Simulation summary

Formula, Space group, Case, Method, Lowest zone-centre optic mode frequency (negative when imaginary) [1/cm]
InAl3As2Sb2, R3m, at 6 GPa, PBEsol, 32.94
CaMgZn₂Ga, I4̄m2, -, PET-MAD-S 1.6 (machine-learned potential), 104.9
GaAl₂BP₄, P3m1, -, optB88-vdW, 89.26
Hf₃ZrMo₂N₆, P6̄m2, -, PBEsol, 40.93